DFT results

parallel-stacked bilayer InSe halfway between the AbbA BccB and AbbA CaaC stackings, biaxial strain ε = +4%, site order: bottom to top, uppercase = anion | rev-vdW-DF2 (remark: not checked against measurements; sensitive to the choice of valence shells) | ΔE_stack w.r.t. AbbA BccB: 26.36 meV per unit cell | van der Waals gap (distance between facing atomic planes): 3.080 Å